DFT results

Task: estimate the harmonic transition-state theory on r2SCAN+rVV10//rev-vdW-DF2 result for the decomposition of adsorbed SiI3OC(CH3)(CHC(CH3)(O)) to adsorbed acetylacetonate and adsorbed SiI3 on the silicon-terminated (111) surface of NiSi2 (acac: acetylacetonate) (remark: the same calculation in rev-vdW-DF2 missed its lab check on barriers; a lower, chelated state may have been missed; only an estimate, as no saddle converged).
Answer: 200 °C forward rate constant, log10(k/s⁻¹) 5.3, 300 °C forward rate constant, log10(k/s⁻¹) 6.8 and 400 °C forward rate constant, log10(k/s⁻¹) 7.8

Task: estimate the DD-r2SCAN result for a vacancy–H defect pair (V(Si)–H(i)) in zinc-blende SiGe (an ordered alloy, in its lowest form at each charge) (remark: not checked against measurements).
Answer: defect relaxation volume for q = 0 -5.7 Å3, (dE_f/dε_∥)_min over orientations, (001) biaxial strain, tension positive, q = 0 -3 meV/%, maximum dE_f/dε over defect orientations for biaxial tensile strain in the (001) plane, charge state 0 126 meV/%, dE_f/dε for uniaxial stress ∥ [110] (ε > 0 in tension, q = 0, min. over orientations) -20 meV/% and maximum ∂E_form/∂ε over orientations, uniaxial tension along [110] with lateral relaxation, charge state 0 136 meV/%

Task: estimate the r2SCAN molecular dynamics result for one impact of a neutral 5 eV H atom on bare Cu(111) (incident along the normal, on a line that passes 0.71 Å from Cu at the top and 1.90 Å from Cu at the top, slab at 0 K, depths below the host's highest atom, negative above it) (remark: the total energy wasn't well conserved; one trajectory, not a mean; leaves out the loss to the electrons, which may be larger).
Answer: PE gain (t = 59.7 fs) 0.28 eV

Q: What does r2SCAN+rVV10 give for initially clean Si(100)-p(2×2) with buckled dimers after adsorption of 16.9 F atoms per nm² (1.18 nm² cell) (remark: a rebuilt layer, which a real surface needn't reach)?
A: The average Bader charge on added F atoms coordinated to 1 Si is -0.86 e and the average F–Si distance for added F with 1 bonded Si neighbours is 1.583 Å.